| formula | space group | case | functional | remark | result |
|---|---|---|---|---|---|
| amorphous multicomponent oxide with In, Ga and Zn cations in a mole ratio of 5:1:3 | - | In atom (bonded to 5 O at 2.04 to 2.26 Å), melt-quench model no. 5, without defects | r2SCAN with semicore states | such values missed their lab check, which had only other elements; a learned potential made the glass | C_Q (e²qQ/h) of ¹¹⁵In 376 MHz |
| monoclinic HfO2 | P21/c | N on O's site next to interstitial Li, charge +1, spin 1/2, on the O site with 3 Hf at a mean 2.08 Å, about C1 symmetry, nucleus: Li with 4 O at 1.81 to 2.27 Å, 1 N at 2.11 Å and 3 Hf at 2.46 to 2.75 Å, part of the defect, 2.11 Å from the atom with the most spin | DD-PBE0 on HSE06 geometries | this charge is never the stable one | ⁷Li isotropic hyperfine coupling constant -1.17 MHz; anisotropic ⁷Li hyperfine constant b (A∥ = a + 2b) 2.31 MHz; quadrupole coupling constant χ(⁷Li) 0.24 MHz; N↑ − N↓ in the atom's Voronoi cell 0.002 electrons |
| zinc-blende gallium(III) arsenide | - | tungsten replacing gallium, charge 0, spin 1/2, about D2d symmetry, nucleus: As with 4 Ga at 2.45 to 2.46 Å, 4.7 Å from the atom with the most spin, mean of 4 alike | DD-PBE0 on HSE06 geometries | the ground state is unsure | quadrupole coupling constant e²qQ/h of ⁷⁵As -3.66 MHz; N↑ − N↓ in the atom's Voronoi cell 0.001 electrons |
| TiF4* + Al* → TiF3* + AlF* step on Al-terminated Al3Ti(110) bearing an Al precoverage of 17.1 atoms per nm² | - | surface cell area 1.4 nm² | r2SCAN+rVV10//rev-vdW-DF2 | the same calculation in rev-vdW-DF2 missed its lab check on clean surfaces' barriers; a structure isn't fully relaxed; the surface itself rearranges; the clean surface's value is doubtful; the barrier may be too low, as DFT didn't follow the whole path; DFT didn't follow the whole path; it binds differently on the clean surface | TS energy shift, covered minus clean surface, gas-referenced 1.59 eV |
| ruthenium aluminide (RuAl) | Pm-3m | bromine at an interstitial site, most favorable site, Br coordination: 2 Al + 4 Ru, host Al off-lattice | DFT-r2SCAN | rough, from a coarse k-mesh | Ω_rel 28.3 Å^3 |
| amorphous In-Ga-Zn oxide (In:Ga:Zn = 1:1:2) | - | O atom (bonded to 2 Ga and 1 Zn; 3.21 Å from the defect) at interstitial H (charge -1; as H on metal; nearest metals Ga at 1.7 Å, Zn at 1.8 Å, Zn at 2.3 Å, Ga at 2.4 Å and Ga at 3.5 Å) | LAK on r2SCAN geometries | such values missed their lab check; a learned potential made the glass; usually not the lowest form at this charge | ¹⁷O QCC (C_Q) 5.06 MHz |
| amorphous Ga-Zn-O with Ga:Zn = 1:2 | - | O atom (bonded to 4 Zn; 3.81 Å from the defect) at interstitial H (charge +1; as a hydroxyl; nearest metals Zn at 2.3 Å, Zn at 2.5 Å, Ga at 2.6 Å, Zn at 2.8 Å and Zn at 2.9 Å) | DFT-r2SCAN | not checked against measurements; a learned potential made the glass; without the cell's charged background, about 0.2 eV higher per unit of positive charge; with the core hole its sign may differ | O 1s BE shift (initial state only) vs. mean O BE of the defect-free film 0.01 eV; initial-state contribution to the O 1s binding energy shift, referenced to the same atom with no defect present 0.11 eV |
| osmium (Os) | P63/mmc | La solute | RPBE on r2SCAN geometries | the same calculation in r2SCAN missed its lab check on differences between solutes; may not be converged with the cell's size; this route is in doubt | equilibrium activation enthalpy of vacancy-assisted diffusion, with its most stable site as the zero of energy 4.37 eV |
| amorphous In-Ga-Zn oxide (In:Ga:Zn = 1:2:1) | - | O atom (bonded to 2 Ga and 1 Zn; 2.70 Å from the defect) at an O vacancy holding one H (charge +1; as H on metal; the missing O was bonded to 1 In and 2 Zn; nearest metals Zn at 1.9 Å, In at 1.9 Å, Zn at 1.9 Å, Ga at 3.5 Å and Ga at 3.7 Å) | HSE06 on r2SCAN geometries | such values missed their lab check; a learned potential made the glass; includes a lasting rearrangement of the glass | ¹⁷O QCC (C_Q) 5.80 MHz |
| W_2 on Cl-terminated Si(100)-(2×1), one Cl per dimer atom | - | minimum-energy geometry found, adsorbate–surface reaction allowed | rev-vdW-DF2 | the same calculation in r2SCAN+rVV10 missed its lab check; it reacts with the surface, and a lower structure may well be missing | formation energy per atom with respect to bulk metal 2.29 eV; E_b/n relative to isolated gas-phase atoms (positive = bound) 6.44 eV |
| one adsorbed Zr atom on an Pt(100) substrate | - | - | transition-state theory on PBEsol with r2SCAN+rVV10's prefactor | the same calculation in r2SCAN+rVV10 missed its lab check on barriers; the prefactor is assumed, and may be tenfold off | adatom-surface atom exchange rate per path at 25 °C 5.0 s⁻¹; adatom-surface atom exchange rate per path at 100 °C 1200 s⁻¹; adatom-surface atom exchange rate per path at 250 °C 580000 s⁻¹; adatom-surface atom exchange rate per path at 400 °C 1.8e+07 s⁻¹ |
| polar orthorhombic (Pca21) Hf0.5Zr0.5O2 with Ba on 6.25% of the cation sites and Ta on 12.5% of the cation sites | - | stress-free, one quasi-random Hf13Zr13Ta4Ba2O64 cell, uniform polarization reversal with oxygen crossing the cation planes, through Pbcm | HSE06 on r2SCAN+rVV10 geometries | - | calculated energy band gap (at the transition state) 4.8 eV |
| near-interface oxygen vacancy in a-La2O3/a-SiO2 | - | d = 4.9 Å into a-La2O3 from interface 1, 4 La nearest neighbors, E_F − E_V(a-La2O3) = 0, O2-molecule chemical potential | DFT-r2SCAN | one site in one model; includes a wider rearrangement of the stack; not converged with the cell's size; a lower structure may be missing; not checked against measurements | E_f (q = +2) -0.72 eV |
| wurtzite AlN co-doped with Be (4.17% of cation sites) and Sn (4.17% of cation sites) | - | zero stress, single Al44Be2Sn2N48 SQS, homogeneous polarization switching via the nonpolar h-BN-like phase | DFT-PBEsol | not checked against measurements | switching barrier E_b 214.6 meV per formula unit; energy of the polarization-reversed state with respect to the starting state, for a fixed dopant arrangement 1.5 meV per formula unit; spontaneous polarisation along c, taken as half the switched charge 133.8 μC/cm2 |
| adsorbate-free Al(111) | - | W atom (bonded to 5 Cl, and to 4 Al of the surface) of intact adsorbed WCl5, θ = 0.91 nm⁻² | PBEsol ΔSCF on r2SCAN+rVV10 geometries | not checked against measurements; may be in another magnetic state; less sure for a transition metal in a compound | XPS chemical shift of W 4f7/2 vs. W bonded to 6 F in WF6(g) (adsorbate-free surface work function added) -9.53 eV |
| an interstitial O2 molecule in amorphous In-Ga-Zn oxide (In:Ga:Zn = 1:3:6) | - | - | DFT-HSE06 | a learned potential made the glass; not checked against measurements; only 4 of 8 sites gave a value; it may sooner change its charge at most sites; a lower hop is often missed; one hop doesn't show how mobile it is; the sites that gave a value needn't be typical | standard deviation across sites next to voids of the minimum single-jump diffusion barrier of O2 (q = 0) 0.97 eV |